At the r2SCAN level, IrP₂ (001) (space group P2₁/c, #14) (P-terminated, with P and Ir beneath) shows a direction-averaged surface stress (tensile positive) of -1.0 N/m.
At the r2SCAN level, NiCu (101̄0) (space group P6₃/mmc, #194) (Ni-terminated, with 2 Cu beneath) shows a direction-averaged surface stress (tensile positive) of 1.6 N/m.
According to r2SCAN, the (10-10) surface of C40 VSi2 (space group P6422) (ending in half a plane of V over 2 Si) has a direction-averaged surface stress (tensile positive) of 1.3 N/m.
At the r2SCAN+U level, Cs₃NiF₇ (100) (space group P4/mbm, #127) (Cs-terminated, with F beneath) shows a direction-averaged surface stress (tensile positive) of 0.2 N/m.